First-principles data

Measurements on CoPS (pyrite-type derivative, tetragonal) find a band gap of 0.4 eV (298 K). At the mBEEF level, cobalt phosphosulfide [Pmn21] shows a computed E_gap of 0.63 eV.
At the DFT (PBEsol) level, NbNi3(0001) [P63/mmc] (8.5 Å thick layer) shows a workfunction of 4.93 eV.
According to SevenNet-l3i5 (machine-learned potential), Nb2CoAl3 [P63/mmc] (remark: without LO-TO splitting) has an ω_max(Γ) of 576 1/cm.
At the DFT-LDA level, cobalt distannide [I4/mcm] shows an electronic DOS in a window of about ±0.2 eV centered on the Fermi energy of 0.483 states/eV per atom.
At the HSE06 hybrid DFT level, Pd substituting for Ru in LaRu2Ga2 [I4/mmm] (1 in 10) shows an electronic DOS in a window of about ±0.4 eV centered on the Fermi energy of 0.349 states/eV per atom.
According to N12, the neutral V_Ge defect (site 4 of 9) in Sn3Ge13 [Cm] (tin-rich, 32 atoms/cell) (remark: doubtful: it includes the strain energy of another functional's geometry) has an E_f of 2.28 eV.
According to r2SCAN+rVV10, the Pb_Mn defect in Na3Mn2SbO6 [C2/m] (substituted fraction x = 1/6) has a net μ_spin per cell of 5 μ_B and a largest on-site spin moment of 4.386 μ_B.
At the v2-sregTM level, a film with its surfaces parallel to the (110) planes of Y5Te (around 13 Å in thickness) shows an electronic DOS in a window of about ±0.2 eV centered on the Fermi energy of 1.400 states/eV per atom.
According to DFT (PBEsol), a neutral In vacancy (site 5 of 5) in In5Al3PSb7 [Pm] (32-atom cell, from the pure elements) (remark: doubtful) has an E_f of 1.85 eV.
At the r2SCAN+rVV10 level, the neutral O_i defect in Mg3Y3Rh2Zn [P31m] (27 atoms per supercell, pure elements as reference) shows an E_f of -4.62 eV.
At the HSE06 hybrid DFT level, the Zn_Al defect in GaAlNAs [Pmn21] (substituted fraction x = 1/8) shows an electronic DOS in a window of about ±0.4 eV centered on the Fermi energy of 0.049 states/eV per atom.
According to r2SCAN meta-GGA, the (110) surface of ScHfIrCu [F-43m] (9.1 Å film) has a specific surface energy of 1.59 J m⁻².
At the MACE-MPA-0 (machine-learned potential) level, the B_Ga defect (site 6 of 6) in In2Ga6P7As [R3m] (substituted fraction x = 1/18) shows a ΔE_sub of 1.90 eV.
At the r2SCAN meta-GGA level, a (10-11) film of RuRh (about 9 Å thick ({20-21} on the underlying hexagonal axes), with Co for the outermost Rh) shows a magnetic moment of 0.32 Bohr magnetons per atom.
At the PET-OMat-S (machine-learned potential) level, Ti4Ru5Ga [P4/mmm] shows a K_0 of 203 GPa.
At the HSE06 hybrid DFT level, Si substituting for C in YMn2Al2C [P4/mmm] (1 in 4) shows an electronic DOS in a window of about ±0.4 eV centered on the Fermi energy of 0.331 states/eV per atom, a spin polarisation near the Fermi level of -0.20 %, a net μ_spin per cell of 23.36 μ_B and a largest on-site spin moment of 3.473 μ_B.
At the r2SCAN meta-GGA level, Ba2HgO2Br2(010) [C2/m] (8.5 Å thick layer) shows a specific surface energy of 0.47 J m⁻².
According to PBEsol+DMFT, the (100) surface of Ba2CrO3F [P4/nmm] (3.9 Å film) has a largest screened d-shell local moment in the paramagnetic phase of 2.892 μ_B and a largest instantaneous d-shell magnetic moment of 3.031 μ_B.
According to r2SCAN meta-GGA, In3Ag5 [Amm2] has a formation energy per atom of -0.04 eV/atom.
According to DFT (PBEsol), the Te_Br defect (next to 2 Na and 4 Tl) in NaTl3Br4 [Cmmm] (dopant: Te, 25%) (remark: doubtful) has a net μ_spin per cell of 0.333 μ_B and a largest on-site spin moment of 0.156 μ_B.
According to DFT (PBEsol), Mg4Zr4Cu3AgIn4 [P-43m] (remark: doubtful) has an electronic DOS in a window of about ±0.4 eV centered on the Fermi energy of 0.538 states/eV per atom.
At the DFT (PBEsol) level, the As_O defect (site 1 of 2) in paramelaconite (Cu4O3) (substituted fraction x = 1/12) shows a spin polarisation near the Fermi level of -0.25 %.
At the PET-MAD-S 1.6 (machine-learned potential) level, N substituting for S (site 1 of 2) in Nb2S [C2/m] (1 in 12) shows a ΔE_sub of 1.40 eV.
According to DFT (PBEsol), Ba substituting for Cs in CsVS3 [P-1] (16.7% Ba) has a lattice parameter a of 5.800 Å, a cell length b of 7.165 Å, a length of lattice vector c of 7.442 Å, an average of the 8 shortest interatomic distances from the doping site of 3.308 Å and a ΔV/V (per-atom volumes) of -2.750 %.